Formula	Symmetry	System	Functional	Remark	Result
Fe2Pt3PdNi2	Pmm2	-2.4% uniaxial strain along [001], other dimensions held	EAM (force field)	-	E$_{strained}$ − E$_{unstrained}$ 5.077 meV per atom; uniaxial stress (tension positive) -5.351 GPa
CrNbN	P4/nmm	-0.5% (001) biaxial strain	PET-MAD-S 1.6 (machine-learned potential)	-	E$_{strained}$ − E$_{unstrained}$ 1.261 meV per atom; average in-plane normal stress (+ tensile, − compressive) -3.648 GPa
In$_{3}$NAs$_{2}$	Imm2	+3% (001) biaxial strain	PET-OMAD-S+D3(BJ) (machine-learned potential)	-	E$_{strained}$ − E$_{unstrained}$ 9.724 meV per atom; average in-plane normal stress (+ tensile, − compressive) 2.248 GPa
trigonal Zn3SSeTe	P3m1	-0.75% biaxial strain in the (0001) plane	PET-OMat-S (machine-learned potential)	-	E$_{strained}$ − E$_{unstrained}$ 0.898 meV per atom; average in-plane normal stress (+ tensile, − compressive) -0.806 GPa
3R-WS$_{2}$	-	+0.8% [11$\bar{2}$0] uniaxial strain	MACE-MPA-0+D3(BJ) (machine-learned potential)	-	E$_{strained}$ − E$_{unstrained}$ 0.888 meV per atom; uniaxial stress (tension positive) 1.981 GPa
ordered Al$_{0.5}$Ga$_{0.5}$N	P4/mmm	+1% axial strain along [110] at fixed cross-section	r2SCAN meta-GGA	-	E$_{strained}$ − E$_{unstrained}$ 1.090 meV per atom; uniaxial stress (tension positive) 3.877 GPa
InAg	C2/m	+1.5% (001) biaxial strain	DFT (PBEsol)	doubtful	E$_{strained}$ − E$_{unstrained}$ 2.644 meV per atom
ordered ZnSe$_{0.5}$Te$_{0.5}$	P3m1	-0.5% (11$\bar{2}$0) biaxial strain	Stillinger-Weber (force field)	-	E$_{strained}$ − E$_{unstrained}$ 0.506 meV per atom; average in-plane normal stress (+ tensile, − compressive) -0.642 GPa
Pb$_{2}$RbI$_{5}$	I4/mcm	+2.25% (110) biaxial strain	PET-MAD-S 1.6 (machine-learned potential)	-	E$_{strained}$ − E$_{unstrained}$ 3.558 meV per atom; average in-plane normal stress (+ tensile, − compressive) 0.585 GPa
Si$_{4}$Ge$_{3}$C	P$\bar{4}$3m	-3% (001) biaxial strain	DFT (PBE)	doubtful: it includes the strain energy of another functional's geometry	E$_{strained}$ − E$_{unstrained}$ 38.89 meV per atom
AlF3	Pm-3m	-1% biaxial strain in the (001) plane	r2SCAN meta-GGA	-	E$_{strained}$ − E$_{unstrained}$ 3.284 meV per atom; average in-plane normal stress (+ tensile, − compressive) -3.859 GPa
CsAgF3	I4/mcm	-1.2% biaxial strain in the (100) plane	PET-OMat-S (machine-learned potential)	-	E$_{strained}$ − E$_{unstrained}$ 1.241 meV per atom; average in-plane normal stress (+ tensile, − compressive) -0.896 GPa
AuSn4	Ccce	+2.4% uniaxial strain along [001], other dimensions held	DFT-LDA	doubtful	E$_{strained}$ − E$_{unstrained}$ 4.706 meV per atom
ordered Zr$_{0.5}$Ti$_{0.5}$O$_{2}$	I$\bar{4}$m2	+4.5% (001) biaxial strain	PET-OMat-S (machine-learned potential)	-	E$_{strained}$ − E$_{unstrained}$ 41.45 meV per atom; average in-plane normal stress (+ tensile, − compressive) 10.94 GPa
TaN	I4$_{1}$md	-1.5% (110) biaxial strain	DFT (PBE)	-	E$_{strained}$ − E$_{unstrained}$ 11.71 meV per atom; average in-plane normal stress (+ tensile, − compressive) -11.79 GPa
Sb2GeO5	Cmc21	+1.5% shear strain between [100] and [001]	DFT (PBEsol)	-	E$_{strained}$ − E$_{unstrained}$ 0.110 meV per atom; tangential stress 0.171 GPa